Computed values

Calculations on random substitution of iridium by niobium in Ir (iridium) (Fm-3m, cubic) (concentration of 5.8 per 100 host sites) with r²SCAN on PBEsol geometries yield an approx. Ir share of PDOS(E_F) of 97 % and an approx. Nb share of PDOS(E_F) of 3 %.

Calculations on an In atom (neighbours O at 2.02, 2.07, 2.10, 2.20 and 2.30 Å; nearest metal Ga at 3.01 Å; 2.72 Å from the defect) at an O vacancy (charge +2; the missing O was bonded to 3 In and 1 Ga; nearest metals Ga at 2.3 Å, In at 2.3 Å, In at 2.4 Å, In at 2.7 Å and Ga at 2.9 Å) in amorphous In-Ga oxide (In:Ga = 1:2) with r2SCAN (remark: such values missed their lab check, which had only other elements; a learned potential made the glass; the sign means little, as η is near 1) yield a ¹¹⁵In C_Q of 351 MHz and an electric-field-gradient (EFG) asymmetry η of 0.91.